Calculated properties

[HSE06 hybrid DFT] BaSrSn [F-43m]: formation energy per atom = -0.7 eV per atom